Relaxed structures from a DFT study of HCOOH adsorbed on Rh(111) precovered with 1.3 acac per nm²

They can include metastable forms and reference structures, such as a clean host or a free molecule. Learned potentials proposed many of the starting structures, and made any amorphous part.

A slab (C11H16O6Rh100), relaxed in rev-vdW-DF2 with the first 50 atoms held:
133
Lattice="13.4753 0 0 -6.7377 11.67 0 0 0 25" pbc="T T F"
Rh 0 1.556 6
Rh 2.695 1.556 6
Rh 5.39 1.556 6
Rh 8.085 1.556 6
Rh 10.78 1.556 6
Rh -1.347 3.89 6
Rh 1.348 3.89 6
Rh 4.043 3.89 6
Rh 6.738 3.89 6
Rh 9.433 3.89 6
Rh -2.695 6.224 6
Rh 0 6.224 6
Rh 2.695 6.224 6
Rh 5.39 6.224 6
Rh 8.085 6.224 6
Rh -4.043 8.558 6
Rh -1.347 8.558 6
Rh 1.348 8.558 6
Rh 4.043 8.558 6
Rh 6.738 8.558 6
Rh -5.39 10.892 6
Rh -2.695 10.892 6
Rh 0 10.892 6
Rh 2.695 10.892 6
Rh 5.39 10.892 6
Rh 1.348 0.778 8.2
Rh 4.043 0.778 8.2
Rh 6.738 0.778 8.2
Rh 9.433 0.778 8.2
Rh 12.128 0.778 8.2
Rh 0 3.112 8.2
Rh 2.695 3.112 8.2
Rh 5.39 3.112 8.2
Rh 8.085 3.112 8.2
Rh 10.78 3.112 8.2
Rh -1.347 5.446 8.2
Rh 1.348 5.446 8.2
Rh 4.043 5.446 8.2
Rh 6.738 5.446 8.2
Rh 9.433 5.446 8.2
Rh -2.695 7.78 8.2
Rh 0 7.78 8.2
Rh 2.695 7.78 8.2
Rh 5.39 7.78 8.2
Rh 8.085 7.78 8.2
Rh -4.043 10.114 8.2
Rh -1.347 10.114 8.2
Rh 1.348 10.114 8.2
Rh 4.043 10.114 8.2
Rh 6.738 10.114 8.2
Rh 4.043 2.338 10.349
Rh 6.739 2.339 10.348
Rh -1.351 6.996 10.345
Rh 8.084 0.003 10.351
Rh 10.793 0.004 10.401
Rh 1.339 2.329 10.352
Rh 9.435 2.341 10.366
Rh 12.115 2.319 10.361
Rh -0.003 4.662 10.352
Rh 2.693 4.673 10.353
Rh 5.4 4.675 10.355
Rh 8.108 4.665 10.416
Rh 10.783 4.66 10.358
Rh 1.319 6.989 10.397
Rh 4.043 7.005 10.354
Rh 6.752 7.002 10.377
Rh 9.431 6.974 10.391
Rh -2.7 9.329 10.351
Rh -0.002 9.338 10.35
Rh 2.703 9.336 10.351
Rh 5.415 9.327 10.415
Rh 8.086 9.328 10.357
Rh 6.739 11.644 10.419
Rh -4.047 11.664 10.35
Rh -1.378 11.658 10.397
Rh 8.052 1.546 12.508
Rh 0.014 1.588 12.516
Rh 2.707 1.613 12.513
Rh 5.389 1.577 12.524
Rh -1.315 3.883 12.547
Rh 1.372 3.897 12.515
Rh 4.05 3.903 12.526
Rh 6.717 3.878 12.523
Rh 2.686 6.228 12.527
Rh 5.358 6.213 12.517
Rh -2.661 6.3 12.528
Rh 4.024 8.546 12.523
Rh -4.019 8.568 12.525
Rh -1.313 8.606 12.504
Rh 1.357 8.577 12.529
Rh -0.004 10.902 12.528
Rh 2.663 10.878 12.514
Rh 10.776 1.564 12.565
Rh -0.005 6.241 12.608
Rh 8.099 6.217 12.57
Rh -2.711 10.919 12.606
Rh 5.374 10.892 12.624
Rh -5.378 10.971 12.557
Rh 9.448 3.877 12.711
Rh 6.758 8.542 12.707
O -1.435 5.95 14.255
O -4.166 10.58 14.26
C -1.664 4.596 14.49
C -4.337 9.219 14.49
O 10.547 1.942 14.612
C 10.348 4.336 14.635
O 7.966 6.484 14.602
C 7.693 8.878 14.652
C 9.769 3.039 14.772
C 7.204 7.542 14.82
O 5.184 10.698 14.872
H 9.761 5.171 15.036
H 7.078 9.675 15.085
H 7.919 1.991 15.18
H 0.325 4.236 15.247
H 5.437 6.375 15.217
H -2.313 8.915 15.187
H 10.203 0.751 15.259
C -0.717 3.998 15.507
C -3.343 8.66 15.483
C 8.508 2.839 15.571
H -0.838 2.908 15.559
H 7.886 3.744 15.559
C 5.946 7.273 15.606
H -3.433 7.57 15.557
H 5.254 8.122 15.577
C 4.31 10.715 15.754
O 3.336 11.556 15.888
H -0.935 4.431 16.501
H -3.537 9.108 16.475
H 4.323 9.942 16.546
H 8.78 2.603 16.616
H 6.228 7.067 16.655

A slab (C11H16O6Rh100), relaxed in rev-vdW-DF2 with the first 50 atoms held:
133
Lattice="13.4753 0 0 -6.7377 11.67 0 0 0 25" pbc="T T F"
Rh 0 1.556 6
Rh 2.695 1.556 6
Rh 5.39 1.556 6
Rh 8.085 1.556 6
Rh 10.78 1.556 6
Rh -1.347 3.89 6
Rh 1.348 3.89 6
Rh 4.043 3.89 6
Rh 6.738 3.89 6
Rh 9.433 3.89 6
Rh -2.695 6.224 6
Rh 0 6.224 6
Rh 2.695 6.224 6
Rh 5.39 6.224 6
Rh 8.085 6.224 6
Rh -4.043 8.558 6
Rh -1.347 8.558 6
Rh 1.348 8.558 6
Rh 4.043 8.558 6
Rh 6.738 8.558 6
Rh -5.39 10.892 6
Rh -2.695 10.892 6
Rh 0 10.892 6
Rh 2.695 10.892 6
Rh 5.39 10.892 6
Rh 1.348 0.778 8.2
Rh 4.043 0.778 8.2
Rh 6.738 0.778 8.2
Rh 9.433 0.778 8.2
Rh 12.128 0.778 8.2
Rh 0 3.112 8.2
Rh 2.695 3.112 8.2
Rh 5.39 3.112 8.2
Rh 8.085 3.112 8.2
Rh 10.78 3.112 8.2
Rh -1.347 5.446 8.2
Rh 1.348 5.446 8.2
Rh 4.043 5.446 8.2
Rh 6.738 5.446 8.2
Rh 9.433 5.446 8.2
Rh -2.695 7.78 8.2
Rh 0 7.78 8.2
Rh 2.695 7.78 8.2
Rh 5.39 7.78 8.2
Rh 8.085 7.78 8.2
Rh -4.043 10.114 8.2
Rh -1.347 10.114 8.2
Rh 1.348 10.114 8.2
Rh 4.043 10.114 8.2
Rh 6.738 10.114 8.2
Rh -0.004 4.662 10.35
Rh 2.693 4.674 10.348
Rh -1.354 6.996 10.347
Rh 2.695 0.012 10.374
Rh 8.086 0.003 10.354
Rh 10.789 0.01 10.389
Rh 1.346 2.331 10.362
Rh 4.038 2.336 10.364
Rh 6.74 2.337 10.35
Rh 9.437 2.34 10.37
Rh 12.113 2.318 10.366
Rh 5.401 4.675 10.353
Rh 8.11 4.667 10.418
Rh 10.781 4.66 10.357
Rh 1.317 6.99 10.397
Rh 4.042 7.005 10.353
Rh 6.753 7.004 10.375
Rh 9.429 6.971 10.394
Rh -5.386 9.327 10.356
Rh -2.702 9.328 10.353
Rh -0.002 9.339 10.352
Rh 2.702 9.338 10.355
Rh 5.414 9.32 10.389
Rh -6.719 11.651 10.39
Rh -1.377 11.656 10.396
Rh 8.059 1.543 12.513
Rh -0.004 1.574 12.509
Rh 5.405 1.575 12.519
Rh -1.319 3.878 12.54
Rh 1.362 3.916 12.499
Rh 4.059 3.921 12.513
Rh 6.721 3.881 12.523
Rh 2.687 6.236 12.525
Rh 5.358 6.221 12.514
Rh -2.668 6.294 12.534
Rh -4.031 8.564 12.533
Rh -1.315 8.606 12.505
Rh 1.36 8.579 12.53
Rh 4.033 8.562 12.527
Rh 0.004 10.899 12.53
Rh 2.685 10.879 12.526
Rh 5.391 10.885 12.525
Rh 10.786 1.544 12.601
Rh 2.706 1.618 12.602
Rh -0.012 6.24 12.609
Rh 8.091 6.222 12.58
Rh -2.702 10.909 12.587
Rh -5.396 10.964 12.55
Rh 9.449 3.877 12.693
Rh 6.743 8.563 12.724
O -1.464 5.916 14.264
O -4.173 10.559 14.294
C -1.68 4.561 14.488
C -4.369 9.172 14.492
O 10.527 1.862 14.609
C 10.336 4.269 14.634
O 7.861 6.486 14.609
O 2.696 2.169 14.745
C 7.648 8.885 14.667
C 9.802 2.948 14.81
C 7.123 7.561 14.829
H 9.74 5.089 15.058
H 7.073 9.694 15.137
H 7.956 1.904 15.207
H 0.318 4.196 15.223
H 5.29 6.488 15.206
H -2.363 8.836 15.228
H -4.064 11.488 15.422
H -0.851 2.87 15.545
C -0.722 3.96 15.495
C -3.403 8.598 15.504
C 8.533 2.755 15.603
H 7.909 3.659 15.599
C 5.862 7.334 15.624
H -3.51 7.508 15.565
H 5.221 8.225 15.65
C 2.728 1.71 15.893
O 2.725 0.461 16.25
H -0.929 4.394 16.491
H -3.608 9.034 16.5
H 8.81 2.51 16.644
H 6.149 7.064 16.656
H 2.763 2.406 16.75

A slab (C11H16O6Rh100), relaxed in rev-vdW-DF2 with the first 50 atoms held:
133
Lattice="13.4753 0 0 -6.7377 11.67 0 0 0 25" pbc="T T F"
Rh 0 1.556 6
Rh 2.695 1.556 6
Rh 5.39 1.556 6
Rh 8.085 1.556 6
Rh 10.78 1.556 6
Rh -1.347 3.89 6
Rh 1.348 3.89 6
Rh 4.043 3.89 6
Rh 6.738 3.89 6
Rh 9.433 3.89 6
Rh -2.695 6.224 6
Rh 0 6.224 6
Rh 2.695 6.224 6
Rh 5.39 6.224 6
Rh 8.085 6.224 6
Rh -4.043 8.558 6
Rh -1.347 8.558 6
Rh 1.348 8.558 6
Rh 4.043 8.558 6
Rh 6.738 8.558 6
Rh -5.39 10.892 6
Rh -2.695 10.892 6
Rh 0 10.892 6
Rh 2.695 10.892 6
Rh 5.39 10.892 6
Rh 1.348 0.778 8.2
Rh 4.043 0.778 8.2
Rh 6.738 0.778 8.2
Rh 9.433 0.778 8.2
Rh 12.128 0.778 8.2
Rh 0 3.112 8.2
Rh 2.695 3.112 8.2
Rh 5.39 3.112 8.2
Rh 8.085 3.112 8.2
Rh 10.78 3.112 8.2
Rh -1.347 5.446 8.2
Rh 1.348 5.446 8.2
Rh 4.043 5.446 8.2
Rh 6.738 5.446 8.2
Rh 9.433 5.446 8.2
Rh -2.695 7.78 8.2
Rh 0 7.78 8.2
Rh 2.695 7.78 8.2
Rh 5.39 7.78 8.2
Rh 8.085 7.78 8.2
Rh -4.043 10.114 8.2
Rh -1.347 10.114 8.2
Rh 1.348 10.114 8.2
Rh 4.043 10.114 8.2
Rh 6.738 10.114 8.2
Rh -0.004 4.662 10.35
Rh 2.693 4.674 10.348
Rh -1.355 6.996 10.347
Rh 2.695 0.012 10.374
Rh 8.085 0.003 10.354
Rh 10.789 0.01 10.389
Rh 1.346 2.331 10.362
Rh 4.038 2.336 10.364
Rh 6.739 2.337 10.35
Rh 9.437 2.34 10.37
Rh 12.113 2.318 10.366
Rh 5.401 4.675 10.353
Rh 8.11 4.667 10.418
Rh 10.781 4.66 10.357
Rh 1.316 6.99 10.397
Rh 4.042 7.005 10.353
Rh 6.753 7.004 10.375
Rh 9.429 6.971 10.394
Rh -2.702 9.329 10.354
Rh -0.003 9.339 10.352
Rh 2.702 9.338 10.355
Rh 5.414 9.32 10.389
Rh 8.089 9.326 10.356
Rh -6.719 11.651 10.389
Rh -1.378 11.656 10.396
Rh 8.058 1.543 12.513
Rh -0.004 1.574 12.508
Rh 5.404 1.575 12.52
Rh -1.319 3.878 12.54
Rh 1.362 3.916 12.499
Rh 4.058 3.921 12.513
Rh 6.721 3.881 12.523
Rh 2.686 6.236 12.525
Rh 5.357 6.221 12.514
Rh -2.669 6.295 12.534
Rh -4.032 8.564 12.533
Rh -1.316 8.606 12.506
Rh 1.36 8.579 12.53
Rh 4.032 8.562 12.527
Rh 0.004 10.899 12.53
Rh 2.685 10.879 12.526
Rh 5.391 10.885 12.525
Rh -5.396 10.962 12.549
Rh 10.786 1.544 12.601
Rh 2.704 1.618 12.602
Rh -0.013 6.24 12.609
Rh 8.091 6.221 12.58
Rh -2.702 10.911 12.588
Rh 9.448 3.877 12.693
Rh 6.741 8.562 12.723
O -1.466 5.917 14.264
O -4.181 10.559 14.295
C -1.682 4.562 14.488
C -4.375 9.172 14.492
O 10.528 1.862 14.609
C 10.335 4.269 14.634
O 7.86 6.483 14.609
O 2.671 2.171 14.746
C 7.643 8.882 14.668
C 9.802 2.947 14.81
C 7.12 7.557 14.83
H 9.738 5.088 15.058
H 7.065 9.689 15.138
H 7.956 1.901 15.206
H 0.316 4.201 15.224
H 5.288 6.482 15.203
H -2.369 8.842 15.228
H -4.225 11.496 15.418
H -0.851 2.871 15.544
C -0.724 3.961 15.496
C -3.407 8.601 15.504
C 8.533 2.753 15.602
H 7.908 3.656 15.599
C 5.858 7.328 15.622
H -3.511 7.511 15.566
H 5.217 8.218 15.648
C 2.556 1.717 15.89
O 2.466 0.47 16.246
H -0.933 4.393 16.492
H -3.614 9.038 16.5
H 8.809 2.508 16.644
H 2.522 2.416 16.746
H 6.144 7.057 16.654
